Relaxed structures from a DFT study of a Si vacancy near the interface of pseudomorphic Ge on Si(001)

They can include metastable forms and reference structures, such as a clean host or a free molecule. Learned potentials proposed many of the starting structures, and made any amorphous part.

A periodic cell (Ge120Si119, charge -1, net moment 1 μB), relaxed in r2SCAN:
239
Lattice="12.174 0 0 0 12.174 0 0 0 33.8162" pbc="T T T"
Ge 7.908 0.596 0.701
Ge 11.559 1.814 0.701
Ge 3.04 3.032 0.703
Ge 6.692 4.249 0.7
Ge 10.342 5.466 0.699
Ge 1.82 6.684 0.701
Ge 5.473 7.9 0.701
Ge 9.123 9.116 0.696
Ge 0.601 10.336 0.701
Ge 4.256 11.553 0.703
Ge 3.652 1.208 2.171
Ge 7.305 2.425 2.169
Ge 10.955 3.643 2.168
Ge 2.434 4.861 2.17
Ge 6.088 6.078 2.169
Ge 9.738 7.295 2.167
Ge 1.216 8.512 2.169
Ge 4.87 9.729 2.17
Ge 8.52 10.945 2.167
Ge 12.172 12.164 2.169
Ge 1.825 0.603 3.631
Ge 5.479 1.821 3.632
Ge 9.13 3.038 3.631
Ge 0.608 4.255 3.631
Ge 4.261 5.473 3.631
Ge 7.914 6.692 3.632
Ge 11.564 7.908 3.63
Ge 3.043 9.125 3.631
Ge 6.696 10.343 3.632
Ge 10.346 11.559 3.63
Ge 9.742 1.214 5.096
Ge 1.22 2.432 5.096
Ge 4.875 3.65 5.096
Ge 8.526 4.867 5.096
Ge 0.003 6.084 5.094
Ge 3.657 7.302 5.096
Ge 7.311 8.521 5.098
Ge 10.96 9.737 5.096
Ge 2.44 10.954 5.096
Ge 6.093 12.172 5.097
Ge 7.918 0.611 6.562
Ge 11.568 1.828 6.56
Ge 3.049 3.043 6.558
Ge 6.701 4.262 6.561
Ge 10.351 5.48 6.559
Ge 1.829 6.697 6.556
Ge 5.484 7.914 6.559
Ge 9.136 9.136 6.564
Ge 0.613 10.351 6.559
Ge 4.267 11.566 6.56
Ge 0.009 0.006 8.025
Ge 3.663 1.221 8.025
Ge 7.313 2.439 8.028
Ge 10.963 3.657 8.026
Ge 2.442 4.872 8.019
Ge 6.096 6.091 8.025
Ge 9.747 7.308 8.025
Ge 1.226 8.526 8.021
Ge 4.882 9.743 8.024
Ge 8.536 10.966 8.032
Ge 1.836 0.618 9.489
Ge 5.488 1.832 9.492
Ge 9.139 3.054 9.495
Ge 0.618 4.269 9.486
Ge 4.267 5.486 9.483
Ge 7.923 6.703 9.492
Ge 11.574 7.923 9.485
Ge 3.053 9.138 9.484
Ge 6.709 10.354 9.491
Ge 10.362 11.583 9.498
Ge 0.015 6.099 10.947
Ge 3.664 7.314 10.947
Ge 2.45 10.966 10.949
Ge 6.105 0.007 10.956
Ge 9.763 1.241 10.969
Ge 1.231 2.448 10.954
Ge 4.876 3.664 10.95
Ge 8.531 4.881 10.962
Ge 7.321 8.53 10.958
Ge 10.972 9.75 10.953
Ge 7.934 0.617 12.42
Ge 11.591 1.861 12.44
Ge 3.053 3.061 12.42
Ge 6.695 4.277 12.418
Ge 10.368 5.494 12.415
Ge 1.839 6.714 12.412
Ge 5.488 7.926 12.413
Ge 9.151 9.141 12.421
Ge 0.625 10.362 12.414
Ge 4.275 11.575 12.414
Ge 0.021 0.016 13.879
Ge 3.666 1.23 13.874
Ge 7.309 2.446 13.872
Ge 10.998 3.704 13.911
Ge 2.45 4.895 13.883
Ge 6.091 6.106 13.885
Ge 9.77 7.316 13.885
Ge 1.241 8.54 13.88
Ge 4.879 9.75 13.88
Ge 8.546 10.966 13.888
Ge 1.844 0.624 15.341
Ge 5.488 1.823 15.341
Ge 9.142 3.067 15.315
Ge 7.933 6.71 15.326
Ge 6.71 10.357 15.336
Ge 10.382 11.569 15.349
Ge 0.649 4.35 15.397
Ge 4.262 5.511 15.356
Ge 11.601 7.931 15.354
Ge 3.058 9.149 15.353
Ge 9.731 1.236 16.771
Ge 1.23 2.465 16.79
Ge 4.885 3.665 16.789
Ge 8.556 4.89 16.787
Ge 3.672 7.339 16.844
Ge 7.328 8.53 16.793
Ge 11.01 9.748 16.828
Ge 2.447 10.977 16.822
Ge 6.066 12.157 16.817
Ge 0.099 6.207 16.918
Si 7.913 0.605 18.18
Si 11.547 1.872 18.163
Si 3.053 3.071 18.195
Si 6.723 4.269 18.184
Si 10.382 5.52 18.199
Si 5.511 7.949 18.222
Si 9.157 9.142 18.186
Si 0.655 10.364 18.273
Si 4.269 11.488 18.263
Si 1.917 6.914 18.417
Si 12.134 0.054 19.507
Si 3.635 1.205 19.528
Si 7.302 2.429 19.531
Si 10.961 3.679 19.538
Si 6.115 6.088 19.535
Si 8.506 10.949 19.531
Si 2.47 4.917 19.56
Si 9.793 7.34 19.552
Si 4.739 9.618 19.674
Si 1.455 8.851 19.942
Si 1.792 0.581 20.87
Si 5.469 1.802 20.881
Si 9.13 3.041 20.885
Si 0.624 4.271 20.889
Si 4.296 5.493 20.927
Si 7.947 6.702 20.894
Si 11.631 7.969 20.92
Si 6.659 10.3 20.852
Si 10.332 11.56 20.885
Si 2.257 10.675 21.904
Si 3.645 7.446 22.052
Si 9.708 1.202 22.239
Si 1.203 2.418 22.233
Si 4.875 3.629 22.238
Si 8.526 4.863 22.246
Si 7.281 8.506 22.247
Si 6.043 12.114 22.209
Si 0.018 6.101 22.25
Si 10.892 9.733 22.273
Si 4.127 11.387 23.389
Si 1.901 6.714 23.517
Si 5.425 7.863 23.539
Si 0.589 10.321 23.549
Si 7.868 0.574 23.582
Si 11.546 1.809 23.589
Si 3.036 3.011 23.582
Si 6.695 4.237 23.597
Si 10.357 5.469 23.595
Si 9.083 9.11 23.615
Si 3.603 1.094 24.834
Si 7.286 2.401 24.945
Si 2.434 4.868 24.914
Si 6.07 6.069 24.932
Si 1.213 8.493 24.911
Si 4.831 9.697 24.888
Si 12.166 12.146 24.927
Si 10.947 3.635 24.951
Si 9.727 7.285 24.957
Si 8.49 10.94 24.958
Si 5.428 1.751 26.241
Si 1.816 0.574 26.282
Si 9.116 3.016 26.305
Si 0.612 4.247 26.29
Si 4.249 5.45 26.294
Si 7.894 6.67 26.302
Si 11.569 7.891 26.293
Si 3.026 9.104 26.284
Si 6.646 10.325 26.281
Si 10.337 11.539 26.295
Si 1.216 2.411 27.645
Si 4.843 3.597 27.624
Si 7.278 8.503 27.65
Si 9.733 1.191 27.662
Si 8.505 4.845 27.663
Si 12.166 6.065 27.66
Si 3.638 7.281 27.654
Si 10.949 9.715 27.657
Si 2.423 10.928 27.654
Si 6.061 12.146 27.652
Si 7.896 0.584 29.012
Si 11.563 1.805 29.016
Si 3.033 3.018 29.018
Si 6.67 4.219 29.002
Si 10.337 5.456 29.02
Si 1.817 6.675 29.023
Si 5.461 7.89 29.02
Si 9.113 9.111 29.011
Si 0.599 10.328 29.023
Si 4.243 11.542 29.024
Si 3.642 1.197 30.387
Si 7.294 2.41 30.38
Si 10.952 3.631 30.382
Si 2.428 4.848 30.383
Si 6.071 6.054 30.371
Si 9.726 7.286 30.379
Si 1.208 8.503 30.387
Si 4.858 9.718 30.387
Si 8.511 10.936 30.38
Si 12.168 12.156 30.386
Si 9.123 3.024 31.744
Si 0.602 4.243 31.749
Si 4.252 5.459 31.749
Si 7.899 6.671 31.739
Si 11.553 7.897 31.747
Si 6.687 10.329 31.748
Si 10.338 11.549 31.746
Si 1.818 0.592 31.754
Si 5.47 1.807 31.75
Si 3.034 9.113 31.753
Si 9.733 1.202 33.107
Si 1.212 2.421 33.112
Si 4.865 3.636 33.11
Si 8.517 4.853 33.105
Si 12.168 6.073 33.107
Si 3.647 7.288 33.11
Si 7.296 8.501 33.103
Si 10.949 9.725 33.107
Si 2.429 10.941 33.113
Si 6.082 12.157 33.11

A periodic cell (Ge120Si119, charge -2), relaxed in r2SCAN:
239
Lattice="12.174 0 0 0 12.174 0 0 0 33.8162" pbc="T T T"
Ge 7.939 0.624 0.693
Ge 11.587 1.835 0.699
Ge 3.069 3.052 0.693
Ge 6.718 4.274 0.695
Ge 10.369 5.489 0.701
Ge 1.847 6.705 0.701
Ge 5.503 7.927 0.697
Ge 9.153 9.143 0.701
Ge 0.631 10.358 0.701
Ge 4.288 11.577 0.694
Ge 0.012 0.007 2.168
Ge 3.667 1.224 2.164
Ge 7.318 2.444 2.164
Ge 10.97 3.658 2.168
Ge 2.449 4.874 2.165
Ge 6.099 6.096 2.165
Ge 9.751 7.312 2.169
Ge 1.229 8.528 2.17
Ge 4.884 9.749 2.166
Ge 8.536 10.969 2.166
Ge 1.837 0.615 3.628
Ge 5.489 1.834 3.627
Ge 9.14 3.049 3.63
Ge 0.62 4.266 3.629
Ge 4.271 5.485 3.628
Ge 7.922 6.702 3.63
Ge 11.574 7.919 3.631
Ge 3.055 9.138 3.628
Ge 6.707 10.357 3.628
Ge 10.358 11.572 3.631
Ge 6.088 0.005 5.094
Ge 9.739 1.22 5.097
Ge 1.218 2.437 5.095
Ge 4.87 3.656 5.094
Ge 8.522 4.873 5.095
Ge 0 6.088 5.095
Ge 3.652 7.308 5.094
Ge 7.305 8.526 5.093
Ge 10.956 9.741 5.096
Ge 2.435 10.959 5.095
Ge 7.91 0.609 6.561
Ge 11.563 1.827 6.56
Ge 3.041 3.047 6.559
Ge 6.693 4.263 6.559
Ge 10.345 5.479 6.56
Ge 1.823 6.699 6.559
Ge 5.476 7.915 6.558
Ge 9.127 9.131 6.56
Ge 0.606 10.35 6.56
Ge 4.259 11.568 6.558
Ge 3.641 1.216 8.023
Ge 7.293 2.433 8.025
Ge 10.944 3.65 8.026
Ge 2.421 4.87 8.025
Ge 6.075 6.086 8.024
Ge 9.726 7.301 8.027
Ge 1.203 8.52 8.027
Ge 4.857 9.738 8.023
Ge 8.508 10.952 8.026
Ge 12.16 12.172 8.026
Ge 1.812 0.607 9.487
Ge 5.465 1.823 9.488
Ge 9.116 3.039 9.491
Ge 0.591 4.262 9.491
Ge 4.245 5.477 9.489
Ge 7.897 6.691 9.492
Ge 11.548 7.911 9.492
Ge 3.029 9.129 9.488
Ge 6.679 10.34 9.491
Ge 10.331 11.56 9.49
Ge 9.712 1.208 10.957
Ge 1.195 2.43 10.952
Ge 4.846 3.647 10.952
Ge 8.497 4.862 10.958
Ge 12.146 6.083 10.961
Ge 3.628 7.3 10.955
Ge 7.275 8.511 10.961
Ge 10.927 9.733 10.959
Ge 2.41 10.951 10.953
Ge 6.063 12.166 10.952
Ge 7.882 0.597 12.422
Ge 11.54 1.818 12.413
Ge 3.018 3.037 12.416
Ge 6.668 4.25 12.42
Ge 10.315 5.476 12.427
Ge 1.8 6.692 12.42
Ge 5.447 7.898 12.429
Ge 9.097 9.124 12.426
Ge 0.581 10.342 12.417
Ge 4.235 11.558 12.415
Ge 3.616 1.206 13.881
Ge 7.26 2.418 13.886
Ge 10.924 3.639 13.877
Ge 2.405 4.861 13.881
Ge 6.045 6.063 13.895
Ge 9.689 7.298 13.898
Ge 1.18 8.515 13.885
Ge 4.832 9.731 13.883
Ge 8.478 10.946 13.895
Ge 12.14 12.165 13.882
Ge 1.792 0.592 15.345
Ge 9.092 3.029 15.331
Ge 0.578 4.248 15.335
Ge 11.523 7.908 15.345
Ge 3.006 9.123 15.345
Ge 10.311 11.555 15.344
Ge 5.432 1.805 15.355
Ge 4.223 5.444 15.365
Ge 7.854 6.695 15.366
Ge 6.644 10.34 15.36
Ge 9.692 1.209 16.804
Ge 1.181 2.422 16.805
Ge 4.803 3.603 16.849
Ge 8.477 4.848 16.801
Ge 12.138 6.072 16.797
Ge 3.619 7.291 16.803
Ge 7.223 8.52 16.846
Ge 10.915 9.733 16.818
Ge 2.387 10.941 16.822
Ge 6.013 12.155 16.84
Si 7.862 0.597 18.207
Si 11.527 1.816 18.198
Si 6.652 4.237 18.213
Si 10.306 5.466 18.196
Si 1.795 6.68 18.193
Si 9.074 9.129 18.214
Si 0.565 10.334 18.232
Si 2.979 2.96 18.277
Si 5.382 7.935 18.274
Si 4.186 11.537 18.271
Si 2.405 4.853 19.55
Si 9.71 7.296 19.55
Si 12.128 0.009 19.569
Si 7.24 2.406 19.578
Si 10.921 3.644 19.553
Si 6.054 6.078 19.555
Si 1.208 8.492 19.565
Si 8.446 10.95 19.574
Si 3.502 1.108 19.699
Si 4.695 9.729 19.695
Si 5.403 1.769 20.941
Si 9.093 3.024 20.913
Si 0.581 4.267 20.909
Si 4.242 5.459 20.909
Si 7.89 6.698 20.906
Si 11.535 7.935 20.893
Si 6.61 10.341 20.934
Si 10.303 11.538 20.898
Si 1.672 0.403 21.142
Si 2.817 9.211 21.135
Si 1.173 2.425 22.245
Si 3.662 7.306 22.238
Si 11.243 9.845 22.241
Si 9.7 1.194 22.267
Si 4.846 3.633 22.268
Si 8.519 4.873 22.258
Si 0.017 6.118 22.252
Si 7.37 8.552 22.267
Si 5.91 12.108 22.332
Si 1.509 10.652 22.944
Si 9.299 9.198 23.538
Si 7.84 0.581 23.603
Si 11.548 1.828 23.63
Si 3.019 3.016 23.618
Si 6.691 4.26 23.61
Si 10.365 5.5 23.601
Si 1.863 6.708 23.623
Si 5.509 7.94 23.603
Si 3.966 11.462 23.631
Si 1.364 8.725 24.735
Si 0.217 12.101 24.741
Si 9.807 7.364 24.929
Si 8.6 10.966 24.936
Si 3.677 1.2 24.977
Si 7.321 2.436 24.964
Si 10.97 3.674 24.96
Si 2.456 4.867 24.96
Si 6.118 6.11 24.956
Si 4.909 9.77 24.973
Si 11.706 8.023 26.174
Si 10.513 11.578 26.179
Si 1.832 0.641 26.306
Si 5.501 1.838 26.319
Si 9.157 3.056 26.313
Si 0.632 4.279 26.319
Si 4.29 5.49 26.315
Si 7.971 6.728 26.291
Si 3.085 9.125 26.301
Si 6.766 10.357 26.296
Si 9.826 1.2 27.603
Si 0.056 6.169 27.6
Si 11.023 9.769 27.607
Si 2.471 10.973 27.645
Si 6.137 0.006 27.66
Si 1.244 2.454 27.68
Si 4.905 3.668 27.677
Si 8.56 4.897 27.66
Si 3.685 7.317 27.676
Si 7.35 8.537 27.667
Si 7.985 0.614 28.988
Si 11.594 1.843 29.026
Si 3.074 3.061 29.034
Si 6.735 4.285 29.028
Si 10.405 5.527 28.986
Si 1.857 6.712 29.025
Si 5.519 7.925 29.026
Si 9.196 9.152 28.993
Si 0.65 10.366 29.011
Si 4.297 11.575 29.014
Si 0.033 0.012 30.382
Si 3.689 1.226 30.382
Si 7.357 2.441 30.363
Si 10.99 3.687 30.364
Si 2.461 4.886 30.392
Si 6.121 6.104 30.395
Si 9.781 7.329 30.372
Si 1.247 8.541 30.383
Si 4.902 9.753 30.384
Si 8.568 10.967 30.369
Si 1.858 0.62 31.747
Si 5.522 1.837 31.734
Si 9.167 3.07 31.737
Si 0.634 4.274 31.75
Si 7.952 6.716 31.744
Si 3.073 9.144 31.749
Si 6.735 10.362 31.737
Si 10.381 11.578 31.747
Si 4.289 5.495 31.753
Si 11.597 7.928 31.75
Si 6.118 0.011 33.1
Si 9.768 1.236 33.098
Si 1.241 2.444 33.106
Si 4.899 3.66 33.1
Si 8.548 4.886 33.105
Si 0.022 6.099 33.109
Si 3.675 7.318 33.112
Si 7.332 8.537 33.105
Si 10.981 9.751 33.11
Si 2.46 10.967 33.109

A periodic cell (Ge120Si119, charge -2), relaxed in r2SCAN:
239
Lattice="12.174 0 0 0 12.174 0 0 0 33.8162" pbc="T T T"
Ge 7.917 0.593 0.701
Ge 11.571 1.811 0.702
Ge 3.054 3.026 0.699
Ge 6.704 4.244 0.697
Ge 10.355 5.463 0.698
Ge 1.834 6.678 0.699
Ge 5.483 7.895 0.697
Ge 9.133 9.112 0.697
Ge 0.613 10.333 0.702
Ge 4.266 11.55 0.701
Ge 3.657 1.204 2.17
Ge 7.309 2.422 2.169
Ge 10.961 3.64 2.169
Ge 2.442 4.855 2.167
Ge 6.093 6.073 2.167
Ge 9.744 7.291 2.167
Ge 1.222 8.508 2.168
Ge 4.874 9.725 2.167
Ge 8.525 10.942 2.168
Ge 0.004 12.161 2.17
Ge 1.827 0.606 3.632
Ge 5.479 1.823 3.632
Ge 9.132 3.04 3.631
Ge 0.611 4.257 3.63
Ge 4.264 5.474 3.63
Ge 7.915 6.692 3.63
Ge 11.567 7.91 3.63
Ge 3.045 9.127 3.63
Ge 6.696 10.344 3.631
Ge 10.348 11.561 3.631
Ge 6.087 -0.001 5.097
Ge 9.739 1.217 5.097
Ge 1.216 2.435 5.097
Ge 4.869 3.652 5.098
Ge 8.522 4.869 5.096
Ge 0.001 6.086 5.095
Ge 3.654 7.303 5.094
Ge 7.306 8.522 5.097
Ge 10.958 9.74 5.096
Ge 2.436 10.956 5.097
Ge 7.91 0.618 6.561
Ge 11.561 1.835 6.562
Ge 3.038 3.054 6.561
Ge 6.693 4.269 6.56
Ge 10.345 5.487 6.56
Ge 1.824 6.705 6.558
Ge 5.476 7.921 6.559
Ge 9.13 9.142 6.561
Ge 0.606 10.358 6.562
Ge 4.258 11.575 6.561
Ge 12.172 0.014 8.029
Ge 3.646 1.231 8.027
Ge 7.299 2.446 8.028
Ge 10.951 3.664 8.028
Ge 2.426 4.883 8.027
Ge 6.083 6.098 8.024
Ge 9.737 7.317 8.025
Ge 1.215 8.533 8.024
Ge 4.867 9.75 8.024
Ge 8.522 10.971 8.029
Ge 1.819 0.634 9.495
Ge 5.468 1.85 9.492
Ge 9.121 3.064 9.493
Ge 0.597 4.286 9.496
Ge 4.252 5.499 9.487
Ge 7.907 6.716 9.487
Ge 11.561 7.934 9.489
Ge 3.038 9.152 9.489
Ge 6.691 10.367 9.488
Ge 10.344 11.59 9.496
Ge 6.077 0.022 10.95
Ge 9.737 1.247 10.965
Ge 1.21 2.466 10.963
Ge 4.857 3.68 10.958
Ge 8.51 4.894 10.957
Ge 12.159 6.115 10.964
Ge 3.644 7.327 10.952
Ge 7.298 8.543 10.953
Ge 10.953 9.761 10.955
Ge 2.428 10.981 10.955
Ge 7.9 0.637 12.413
Ge 11.559 1.874 12.435
Ge 3.032 3.084 12.431
Ge 6.678 4.303 12.421
Ge 10.324 5.515 12.43
Ge 1.817 6.73 12.419
Ge 5.467 7.946 12.416
Ge 9.124 9.155 12.416
Ge 0.601 10.382 12.42
Ge 4.252 11.596 12.418
Ge 12.169 0.038 13.885
Ge 3.642 1.251 13.883
Ge 7.293 2.471 13.868
Ge 10.957 3.71 13.907
Ge 2.427 4.918 13.899
Ge 6.066 6.131 13.894
Ge 9.705 7.338 13.903
Ge 1.21 8.556 13.884
Ge 4.852 9.769 13.884
Ge 8.509 10.983 13.871
Ge 5.471 1.869 15.336
Ge 9.11 3.087 15.334
Ge 11.553 7.94 15.336
Ge 6.685 10.377 15.336
Ge 10.332 11.597 15.328
Ge 1.821 0.645 15.352
Ge 0.608 4.342 15.382
Ge 4.241 5.551 15.372
Ge 7.865 6.758 15.381
Ge 3.027 9.176 15.355
Ge 6.076 0.034 16.788
Ge 9.73 1.256 16.788
Ge 1.216 2.488 16.808
Ge 4.858 3.701 16.797
Ge 8.502 4.91 16.807
Ge 10.941 9.766 16.783
Ge 2.421 10.997 16.83
Ge 0.028 6.185 16.875
Ge 3.625 7.376 16.864
Ge 7.218 8.581 16.872
Si 7.905 0.638 18.19
Si 11.558 1.852 18.19
Si 3.037 3.118 18.214
Si 6.667 4.322 18.217
Si 10.34 5.507 18.199
Si 9.117 9.155 18.189
Si 0.577 10.354 18.209
Si 4.272 11.608 18.214
Si 1.821 6.876 18.346
Si 5.367 8.065 18.343
Si 0.02 0.029 19.528
Si 3.621 1.261 19.533
Si 7.284 2.468 19.546
Si 10.958 3.671 19.542
Si 9.72 7.321 19.546
Si 8.529 10.98 19.542
Si 2.427 4.953 19.572
Si 6.03 6.16 19.574
Si 1.296 8.753 19.781
Si 4.663 9.889 19.778
Si 1.928 0.325 20.88
Si 5.453 1.861 20.899
Si 9.132 3.042 20.894
Si 0.637 4.192 20.905
Si 7.893 6.717 20.904
Si 11.566 7.901 20.881
Si 6.687 10.387 20.876
Si 10.377 11.545 20.887
Si 4.197 5.65 20.966
Si 2.735 10.06 21.592
Si 9.758 1.197 22.238
Si 1.28 2.268 22.178
Si 4.841 3.724 22.237
Si 8.519 4.872 22.246
Si 0.025 6.055 22.243
Si 6.086 0.013 22.26
Si 3.548 7.597 22.264
Si 7.274 8.544 22.255
Si 10.964 9.701 22.263
Si 0.806 10.204 23.375
Si 4.187 11.342 23.374
Si 7.931 0.592 23.595
Si 11.62 1.758 23.567
Si 3.051 2.965 23.571
Si 6.695 4.242 23.599
Si 10.367 5.447 23.593
Si 1.858 6.656 23.607
Si 5.458 7.884 23.613
Si 9.124 9.108 23.597
Si 3.659 1.05 24.812
Si 0.103 12.033 24.814
Si 7.313 2.406 24.947
Si 10.984 3.595 24.927
Si 2.441 4.799 24.932
Si 1.209 8.48 24.937
Si 4.899 9.727 24.942
Si 6.097 6.061 24.956
Si 9.746 7.275 24.953
Si 8.536 10.932 24.955
Si 1.852 0.54 26.243
Si 5.457 1.735 26.236
Si 10.425 11.509 26.238
Si 9.152 3.003 26.295
Si 0.621 4.214 26.303
Si 4.264 5.426 26.296
Si 7.925 6.658 26.314
Si 11.576 7.878 26.312
Si 3.056 9.091 26.28
Si 6.712 10.319 26.316
Si 9.784 1.16 27.624
Si 1.237 2.368 27.629
Si 4.871 3.577 27.623
Si 2.45 10.914 27.647
Si 8.542 4.827 27.664
Si 0.009 6.045 27.663
Si 3.659 7.266 27.65
Si 7.319 8.489 27.67
Si 10.969 9.707 27.661
Si 6.1 12.143 27.661
Si 7.944 0.573 29
Si 11.587 1.783 29.009
Si 3.051 2.995 29.005
Si 6.699 4.205 28.998
Si 10.361 5.441 29.031
Si 1.837 6.661 29.02
Si 5.484 7.875 29.018
Si 9.144 9.103 29.028
Si 0.625 10.317 29.019
Si 4.27 11.53 29.017
Si 3.662 1.182 30.383
Si 7.327 2.397 30.373
Si 10.975 3.611 30.38
Si 2.446 4.828 30.373
Si 6.095 6.041 30.369
Si 9.753 7.274 30.387
Si 1.227 8.49 30.383
Si 4.878 9.705 30.382
Si 8.531 10.929 30.385
Si 0.012 12.14 30.385
Si 5.494 1.796 31.74
Si 9.144 3.016 31.746
Si 0.622 4.231 31.746
Si 4.269 5.446 31.741
Si 7.918 6.664 31.74
Si 3.051 9.104 31.749
Si 6.702 10.323 31.747
Si 1.835 0.583 31.751
Si 11.576 7.888 31.752
Si 10.356 11.541 31.75
Si 9.747 1.194 33.11
Si 1.227 2.411 33.111
Si 4.883 3.625 33.103
Si 8.533 4.846 33.104
Si 0.011 6.061 33.106
Si 3.661 7.276 33.103
Si 7.31 8.495 33.102
Si 10.963 9.716 33.11
Si 2.442 10.932 33.11
Si 6.094 12.15 33.108
